Compound; Symmetry; Case; Functional; Remark; Result
VFePtPd(100) surface; I-4m2; 5.6 Å slab; r2SCAN meta-GGA; doubtful; electron work function 4.37 eV
LaIr2Ga2; I4/mmm; Sn_Ga, 1 out of 10; SG4; -; electronic density of states near the Fermi level (within about 0.4 eV) 0.463 states/eV per atom